Simulation summary

| crystal | space group | system | method | remark | result |
|---|---|---|---|---|---|
| tungsten impurity in the Σ = 5 (001) twist grain boundary of bcc molybdenum | - | substituted for Mo, areal solute concentration 2.01 atoms/nm² | r2SCAN + Landauer transport | this method missed its lab check on pure metals' clean boundaries; the solute hardly binds there; the solute's site lies off the boundary plane; may not be converged | ΔRA relative to the clean boundary 0.020 fΩ m²; resistance-area product 1.14 fΩ m²; mean reflection coefficient for electrons 58.4 %; Landauer conductance per unit area 0.5140 ×10¹⁵ S/m² |
| gaseous Mo(iPrCp) | - | name: (isopropylcyclopentadienyl)molybdenum | r2SCAN-D4//ωB97X-D3(BJ) | - | electronic energy difference, doublet minus sextet 0.43 eV; ΔEel(sextet → quartet) 0.26 eV |
| 1H-WS2 monolayer, free-standing, with one top-side S point vacancy and one Cs atom | - | - | rev-vdW-DF2 on r2SCAN+rVV10 geometries | the same calculation in r2SCAN+rVV10 missed its lab check | Eb at the lowest-energy site, relative to the free atom (positive = bound) 2.56 eV; penetration transition-state energy vs. free atom 10.49 eV; ΔE at the most stable site, relative to an adatom on the defect-free sheet -1.18 eV; energy at the through-sheet saddle point with respect to an adatom on the defect-free sheet 11.87 eV |
| SiF2 adsorbate on the Co/Si-terminated CoSi2(110) facet | - | - | detailed balance with unit sticking on rev-vdW-DF2 | this method missed its lab check on binding energies | desorption rate constant at 200 °C, log10(k/s⁻¹) -3.0; desorption rate constant at 300 °C, log10(k/s⁻¹) 0.4; desorption rate constant at 400 °C, log10(k/s⁻¹) 2.8 |
| TiSi2 | Fddd | free-standing 1.07 nm thick (001) film, with a the shortest axis and c the longest, 5 atomic layers, with 5.1 F atoms/nm² adsorbed in an ordered layer on the top face, 300 K, current along [100] | r2SCAN meta-GGA | not checked against measurements; for the clean film: magnetic here, unlike the bulk, perhaps spuriously; for the clean film: functionals differ widely on its moments | fraction of the adsorbate-free film's ballistic conductance along the same lattice direction 0.895 |
| the Ca adatom on Ca/Si-terminated CrB-type CaSi(001) | - | ideal cut | RPBE | the same calculation in r2SCAN missed its lab check on pure metals' adatoms; this ideal face wouldn't be stable in equilibrium | activation energy for migration along [100] 0.76 eV; E_f + Em, diffusion ∥ [100], stoichiometric, 300 °C 1.24 eV; barrier height for migration crosswise to [100] 0.85 eV; activation energy for diffusion perpendicular to [100] (formation + migration), stoichiometric crystal at 300 °C 1.33 eV |
| an O vacancy in a stack of amorphous ZrO2 between TiN(001) electrodes | - | 2.3 Å from the electrode's outer plane at interface 2, at a site bonded to 1 Ti + 3 Zr, 8.6×10¹³ per cm² | GGA-PBEsol | one site in one model; the defect moves or rebonds away from this site | number of electrons transferred from the defect to the electrode (Bader) 1.49 |
| RuAl | No. 221 | isolated [110] nanowire with a diameter of 1.2 nm, made, 36 atoms/cell, cell formula Al18Ru18 | r2SCAN meta-GGA | magnetic here, unlike the bulk, perhaps spuriously; functionals differ widely on its moments | electronic density of states at the Fermi energy, N(EF) 0.575 states/(eV atom) |
| zincblende InAs | - | substitutional zinc impurity at the indium site, q = -1 | r2SCAN meta-GGA | - | Zn–As interatomic distance (4 closest As neighbours) 2.49 Å |
| InGaZnO4 quenched into the amorphous state at 270 K ps⁻¹ | - | Ga atom (with a share of the trapped electrons; neighbours O at 1.86, 1.95 and 1.98 Å; nearest metal Ga at 2.45 Å; 1.48 Å from the defect) at an O vacancy (charge 0; the missing O was bonded to 1 In and 2 Ga; nearest metals Ga at 1.4 Å, Ga at 1.5 Å, In at 2.3 Å, In at 3.3 Å and In at 3.7 Å) | r2SCAN meta-GGA | a learned potential made the glass; includes a lasting rearrangement of the glass | ns(defect) − ns(no defect) within the same atom's sphere 0.11 |
| fcc Cu(111)–C49 HfSi2(001) contact | - | written bottom/top, 19:4 surface unit cells matched, mismatch strain up to 1.9%, each crystal twisted by 1° from the previous one (close-packed rows) | r2SCAN meta-GGA | an idealized interface | areal Bader charge density of the bottom Cu -1.9 e/nm²; net Bader charge per area of the upper HfSi2 1.9 e/nm² |
| Si3H8* → SiH3SiHSiH3* + H* on the Si-terminated NiSi2(111) surface | - | - | harmonic transition-state theory on RPBE//rev-vdW-DF2 | the reactant is unbound in this method, so this means little | log10 of the rate constant of the forward reaction in s⁻¹ at 200 °C 6.8; log10 of the rate constant of the forward reaction in s⁻¹ at 300 °C 7.8; log10 of the rate constant of the forward reaction in s⁻¹ at 400 °C 8.5 |
| germanium-doped tetragonal-phase Hf0.5Zr0.5O2 (P42/nmc), doping level 6.25% of cation sites | - | epitaxial constraint: polar phase (111), biaxial strain -2%, orientation of lowest energy for this phase, 1 SQS, Hf15Zr15Ge2O64 | r2SCAN+rVV10 | the tetragonal cell is distorted, and is tetragonal only on average | average Bader charge of Ge 2.51 e; average Bader charge of Hf 2.73 e; average Bader charge of Zr 2.69 e; average Bader charge of O -1.35 e |
| gaseous GeH(vinyl) | - | name: hydrido(vinyl)germanium | ωB97M-V without VV10//ωB97X-D3(BJ) | - | magnitude of the dipole moment 1.10 D |
| wurtzite AlN with 16.7% Sc on the cation sublattice | - | (0001) film, +2% biaxial strain, one Al40Sc8N48 SQS | GGA-PBEsol | not checked against measurements | ε⊥^S (static, E ⊥ c) 9.46; ε33^S (static) 12.88 |
| wurtzite Al0.83Sc0.17N with 4.17% La on the cation sublattice | - | zero external stress, single Al38Sc8La2N48 SQS cell, concerted ferroelectric switching via layered hexagonal geometry | r2SCAN meta-GGA | not checked against measurements | ferroelectric switching energy barrier 216.5 meV per formula unit; end-point energy difference of the switching path (final minus initial) at fixed dopant arrangement 0.5 meV per formula unit; half of the polarisation reversal 2P_s along the c-axis 121.1 μC/cm2 |
| gas-phase dissociative electron attachment e⁻ + Mg(vinyl)2 → Mg(vinyl) + C2H3⁻ | - | - | r2SCAN-D4//ωB97X-D3(BJ) | not checked against measurements | 0 K thermochemical limit for the reaction 2.30 eV |
| CO on unpassivated, bare Al(111) | - | molecularly adsorbed at 0.91 per nm² | rev-vdW-DF2 | the same calculation in r2SCAN+rVV10 missed its lab check | adsorbate binding energy Eb (more negative = stronger binding) -0.50 eV |
| a-InGaZnO (In:Ga:Zn = 2:2:1) | - | O atom (neighbours Ga at 1.80 Å (which has 4 O), Ga at 1.80 Å (4 O); 2.92 Å from the defect) at interstitial H (charge -1; as H on metal; nearest metals Ga at 1.7 Å, Zn at 1.8 Å, Zn at 2.7 Å, Ga at 3.0 Å and Ga at 3.1 Å) | r2SCAN meta-GGA | not checked against measurements; a learned potential made the glass; usually not the lowest form at this charge; without the cell's charged background, about 0.2 eV higher per unit of positive charge; with the core hole its sign may differ | ΔEB(O 1s, initial state) with respect to the pristine-film O average -0.48 eV; ΔEB(O 1s, initial state) with respect to the same site in the defect-free cell -0.81 eV |
| yttrium- and titanium-doped Pca2_1 Hf0.5Zr0.5O2 with the two dopants on 6.25% and 3.12% of the cation sites respectively and 1.56% of the O sites vacant for charge compensation | - | zero external stress, random alloy modelled by one Zr15Hf14Y2TiO63 SQS | r2SCAN+rVV10 | - | density (ρ) 7.835 g/cm3; effective polar optical phonon frequency 295 cm-1 |
| the reaction Ru(chd)(CO)* → Ru(chd)* + CO* on Ru(10-15) | - | chd: 1,3-cyclohexadiene | harmonic transition-state theory on r2SCAN+rVV10//rev-vdW-DF2 | the same calculation in rev-vdW-DF2 missed its lab check on barriers | log10 of the rate constant of the forward reaction in s⁻¹ at 200 °C 11.3; log10 of the rate constant of the forward reaction in s⁻¹ at 300 °C 11.8; log10 of the rate constant of the forward reaction in s⁻¹ at 400 °C 12.1; log10 of the reverse reaction rate per site in s⁻¹ at unit coverages and 300 °C 8.3 |
| hydroxylated m-ZrO2(-111) with 4.5 bridging OH/nm² | - | reaction O-H* + MoO2Cl2 → O-MoO2Cl* + HCl at a full inhibitor layer of trimethoxy(propyl)silane (bound by Si(nPr)(OMe)3 + H* → SiC5H13O2* + CH4O; 2.3 per nm²), less one molecule per cell,, 1.33 nm² surface unit cell, gas-phase pressure of 10 Pa | transition-state theory on HSE06-D3(BJ)//r2SCAN+rVV10 | not checked against measurements; an unconfirmed saddle; with estimated vibrations | log10(net TOF / s⁻¹) at 250 °C, without competing reactions 4.2; log10(net TOF / s⁻¹) at 400 °C, without competing reactions 4.2; log10(net TOF / s⁻¹) at 550 °C, without competing reactions 4.1 |
| clean Ge(001)-2×1 | - | reaction Si3H8(g) → Si2H5* + SiH3* (dissociative adsorption; the two halves go to facing atoms of two dimer rows) at whichever two nearby dimer atoms give the lowest path (bare Ge and bare Ge), 2.56 nm² cell | r2SCAN+rVV10 | - | distance between Si and Ge at the transition state, the shorter of two bonds the reaction forms 2.60 Å; TS bond distance Si-Ge, longer of the two bonds formed in the reaction 2.81 Å; R(Si-Si) in the transition-state geometry, bond broken 2.63 Å; νi(TS), lower bound 160 cm-1 |
| HfZrO4 | Pc | C on O's site next to interstitial H, polar orthorhombic phase, Hf and Zr in alternate (001) planes, charge -3, at a 4-fold site of O, C1 symmetry, local vibrational mode: the 3rd highest of 4 | RPBE at r2SCAN's lattice | the structure may be metastable in r2SCAN | harm. freq. 1029 cm-1 |
| gas-phase dissociative ionization e⁻ + MgH(NHMe) → Mg(NHMe) + H⁺ + 2 e⁻ | - | - | B2GP-PLYP-D3(BJ)//ωB97X-D3(BJ) | not checked against measurements | 0 K thermochemical limit for the reaction 16.44 eV |
| single gas-phase pair of neutral Co and Zn atoms | - | zero of energy at infinitely separated atoms, lowest electronic state obtained | scalar-relativistic PBE0 | not checked against measurements | interaction energy at a separation of 0.25 Å 8534.1 eV; interaction energy at a separation of 0.3 Å 5530.3 eV; interaction energy at a separation of 0.35 Å 3792.9 eV; interaction energy at a separation of 0.4 Å 2580.7 eV; interaction energy at a separation of 0.45 Å 1767.2 eV; interaction energy at a separation of 0.5 Å 1242.1 eV |
| Si_Zn with added H near the a-HfO2/a-InGaZn4O7 interface | - | 2.3 Å deep in a-InGaZn4O7, measured from interface 1 | HSE06 hybrid DFT | one site in one model; shallow levels aren't counted | charge state stable throughout the band gap of amorphous InGaZn4O7 3 e |
| the aqueous cleavage of the Si-Si bond of SiH-Si at a corner of a ten-atom cage cut from silicon and capped with H, as on a (111) face (a cluster model of silicon) by HF2⁻ | - | 3 further explicit waters, etchant at 1 mol/L, associative path | LC-ωPBE-D3(BJ)/SMD//B3LYP-D4 | this method missed its lab check | complexation free energy at 25 °C (reactant complex minus separated reactants) 29.3 kJ/mol; first transition-state Gibbs energy referenced to infinitely separated reactants (silicon–fluorine bond formation and 2 hydrogen transfers, 25 °C) 81.0 kJ/mol; free energy ΔG of the reaction intermediate referenced to infinitely separated reactants (adduct, 25 °C) 75.9 kJ/mol; relative Gibbs free energy of transition state 2 at 25 °C (Si–Si bond cleavage and H transfer, separated reactants taken as zero) 138.2 kJ/mol; free energy of the product complex with respect to the isolated reactants at 25 °C -16.6 kJ/mol |
| the gas-phase dissociation 1-C4H8 → allyl + CH3 | - | parent molecule: 1-butene, allyl: allyl radical | r2SCAN-D4//ωB97X-D3(BJ) | not checked against measurements | ΔE_diss(0 K) 2.73 eV |
| 4H-SiC | P63mc | interstitial C, 4H polytype, charge 0, spin 1, about Cs symmetry, nucleus: Si with 4 C at 1.78 to 1.88 Å, 1.78 Å from the atom with the most spin, mean of 2 alike | PBEsol on HSE06 geometries | the isotropic part lacks core polarization | ²⁹Si isotropic hyperfine coupling constant -45.5 MHz; ²⁹Si anisotropic hyperfine parameter b (with A∥ = a + 2b) -3.96 MHz |
| α-cristobalite SiO2(101) with 4.9 single silanols per nm² | - | band of the O-H stretch of OH bonded to Si (the lower in wavenumber of 2 such; one mode per cell) at the reacting site before the step O-SiH2I* + H2O → O-SiH2(OH)* + HI (earlier: SiH2I2 binds at O-H and loses I as HI), 1.6 nm² cell | rev-vdW-DF2 | such values missed their lab check in r2SCAN+rVV10 | harm. freq. 3542 cm-1 |
| the aqueous cleavage of the Si-C bond of Si(OH)2F-CH2SiH3 (a cluster model of SiC or SiCO) by F⁻ | - | 3 further explicit waters, etchant at 1 mol/L, associative path | DLPNO-CCSD(T)/CBS//B3LYP-D4 plus ωB97M-V/SMD solvation | this method missed its lab check; the change with temperature is unreliable | log10 of the Eyring rate constant per bond (s⁻¹) at 80 °C and 1 M etchant -10.2 |